Formula; Space group; Functional; Remark; Formation energy [eV/atom]; experimental value
titanium nickelide; P4/nmm; HSE06; doubtful: it includes the strain energy of another functional's geometry; -0.3; TiNi (phase not stated): formation enthalpy -66.53 kJ/mol (298 K)
CsS3Cl; R3m; PBEsol; -; -0.4; -
ZrFe2Sb; P6_3/mmc; r2SCAN; not the ground state; -0.1; -
LaO2; C2/m; SevenNet-l3i5 (machine-learned potential); -; -2.9; -
InSbSTe2; Cm; LDA; doubtful: it includes the strain energy of another functional's geometry; 0.0; -
Pt5Ni2Ge4; P3m1; mBEEF; doubtful: it includes the strain energy of another functional's geometry; -0.4; -
tetragonal perovskite strontium molybdenum trioxide; -; PBEsol; -; -2.5; SrMoO3 (Pm-3m): formation enthalpy -306 kcal/mol (298 K)
Mn4CoPd15; P4/mmm; MACE-MPA-0 (machine-learned potential); -; -0.2; -
InGa2BP4; P-42m; HSE06; doubtful: it includes the strain energy of another functional's geometry; -0.3; -
Mn4Co3Pd; P4/mmm; r2SCAN; -; -0.2; -
ScIr2Hf; Fm-3m; r2SCAN; -; -1.1; -
Ga3InAs4; P3m1; r2SCAN; -; -0.4; -